Computed values

Q: What does SevenNet-l3i5 (machine-learned potential) give for Li6PO5I in F-43m?
A: The vL (polycrystal) is 5.747 km s⁻¹, the transverse wave speed cT in a polycrystalline solid is 3.292 km s⁻¹ and the Debye characteristic temperature from elastic data is 476.2 K.

Q: What does HSE06+D3(BJ) give for S3 Se2 Te1 Zr3 in P3m1?
A: The formation enthalpy is -1.61 eV atom⁻¹.